DFT results

Q: What does PBE+D3(BJ) give for MoWAs2I2 in Pm, no. 6?
A: The average interlayer spacing is 12.86 Å.

Task: estimate the PBE+D3(BJ) result for tungsten molybdenum selenide (WMo2Se6) in Cm, no. 8.
Answer: average interlayer spacing 6.345 Å

Q: What does PBE+D3(BJ) give for Sn5S9Se in Cm, no. 8?
A: The average interlayer spacing is 5.830 Å.

Task: estimate the r2SCAN+D3(BJ) result for ZrHf2S4Se2 in C2/m, no. 12.
Answer: average interlayer spacing 5.985 Å

Q: What does PBE+D3(BJ) give for magnesium lead iodide (MgPb3I8) in P2/m, no. 10?
A: The average interlayer spacing is 6.931 Å.

Q: What does r2SCAN+D3(BJ) give for Mo2S3Te in Cm?
A: The average interlayer spacing is 6.502 Å.

Task: estimate the PBE+D3(BJ) result for TiHfS2Se2 in Pm, no. 6.
Answer: average interlayer spacing 5.824 Å

Task: estimate the PBE+D3(BJ) result for TaHf2S2Se4 in Cm, no. 8.
Answer: average interlayer spacing 6.022 Å